low-cristobalite SiO2(101) carrying 4.9 single (Q³) SiOH groups per 100 Å², reaction O-Y(MeCp)2* + H2O → O-Y(MeCp)(OH)* + MeCpH (co-reactant's ligand exchange; following O-H* + Y(MeCp)3 → O-Y(MeCp)2* + MeCpH; the grafted Y is bonded to one O and one OH of the surface), lateral cell size 1.63 nm² by r²SCAN+rVV10 => highest occupied level of the slab (before the step, relative to vacuum) -5.37 eV, lowest unoccupied level of the slab (before the step, relative to vacuum) -1.48 eV, change in the cell's outward dipole (at the transition state, from the surface before the step) 0.66 e Å, Hirshfeld charge of the reacting Y atom (at the transition state) 0.76 e